compound; space group; system; method; remark; result
In3Ga5P2Sb6; Pmm2; neutral Ga-on-Sb antisite (site 3 of 6), 32-atom cell; HSE06 hybrid DFT; -; calculated HOMO-LUMO gap 0.000 eV
wurtzite zinc sulphide; P6_3mc; C dopant on a Zn site, 1 in every 24 substituted; revM06; -; calculated HOMO-LUMO gap 2.888 eV
barium orthotitanate (Ba2TiO4); P2_1/c; Ga dopant on a Ti site, 1 in every 4 substituted; DD-PBE0; -; "calculated HOMO-LUMO gap 3.271 eV; M_tot per cell 1 Bohr magnetons; largest on-site spin moment 0.736 Bohr magnetons"
ordered InP0.5As0.5; P3m1; neutral As monovacancy (site 3 of 4), 48-atom supercell; DFT (PBEsol); doubtful: the moment doesn't fit the electron count, so bands are partly filled on this k-mesh; calculated HOMO-LUMO gap 0.000 eV
In7P4As2Sb; Cm; neutral In monovacancy (site 6 of 7), 42-atom supercell; DFT-LDA; -; calculated HOMO-LUMO gap 0.000 eV
Cu3AsS4; Pmn2_1; Zn dopant on an As site, 1 in every 4 substituted; r2SCAN+rVV10; -; calculated HOMO-LUMO gap 0.000 eV
CsSn2Br5; Fmmm; neutral Br monovacancy (4-fold site), 32-atom supercell; r2SCAN meta-GGA; -; calculated HOMO-LUMO gap 0.000 eV
ScSeS; P-1; neutral S vacancy, 36-atom cell; HSE06 hybrid DFT; -; calculated HOMO-LUMO gap 0.000 eV
ordered W0.5Mo0.5Se0.5Te1.5; Pmm2; neutral Te-on-W antisite defect (next to 6 Te), 24-atom supercell; EV93; -; calculated HOMO-LUMO gap 0.000 eV
PbCdSn2Se4; Pm; -; r2SCAN meta-GGA; -; calculated HOMO-LUMO gap 0.000 eV
chalcopyrite CuGaS2; I-42d; Sn substituting for Ga, 1 in 8; HSE06 hybrid DFT; -; calculated HOMO-LUMO gap 0.000 eV
KTl; P6_3/mmc; Pb dopant on a Tl site (site 1 of 2), 1 in every 16 substituted; r2SCAN meta-GGA; -; calculated HOMO-LUMO gap 0.000 eV